Computed values

DFT-r2SCAN run on Ba2CoAuN (space group P4/mmm), (001) surface plane, terminated by a half-occupied layer of CoAu, with Ba2N beneath finished: workfunction = 3.38 eV
DFT-r2SCAN run on MnCu7 (space group Fm-3m), (100) surface, ending in 4 Cu over MnCu3 finished: workfunction = 4.49 eV
DFT-r2SCAN run on LaMg4Pd (space group Pmma), (101) surface plane, terminated by a half-occupied layer of Mg, with La beneath finished: workfunction = 3.06 eV
DFT-r2SCAN run on SrHg3 (space group P63/mmc), (10-11) surface plane, terminated by 2 Hg, with Sr beneath finished: workfunction = 3.53 eV
DFT-r2SCAN run on YMn8Fe4 (space group Cm), (20-1) surface, ending in YFe2 over 2 Mn, Mn and Mn finished: workfunction = 3.48 eV
DFT-r2SCAN run on Sc4CN (space group P2/m), (100) surface plane, terminated by 2 Sc, with CN beneath finished: workfunction = 3.76 eV
DFT-r2SCAN run on Fe3AlSi2 (space group P4/mmm), (100) surface plane, terminated by a half-occupied layer of AlSi2, with 3 Fe beneath finished: workfunction = 4.49 eV
DFT-r2SCAN run on Dy3InN (space group Pm-3m), (111) surface plane, N-terminated, with Dy3In beneath finished: workfunction = 4.22 eV
DFT-r2SCAN run on Nb6SbTe (space group Pm-3), (110) surface plane, terminated by 2 Nb, with 2 Nb and 2 Nb beneath finished: workfunction = 3.55 eV
DFT-r2SCAN run on ScRh4In3 (space group I4/mmm), (001) surface plane, terminated by a half-occupied layer of In, with 2 Rh beneath finished: workfunction = 4.13 eV
DFT-r2SCAN run on antiperovskite MgNi3C, (111) surface plane, C-terminated, with MgNi3 beneath finished: workfunction = 4.63 eV
DFT-r2SCAN run on TbPdAl (space group P-62m), (11-21) surface, ending in 2 Pd over 2 Tb finished: workfunction = 3.52 eV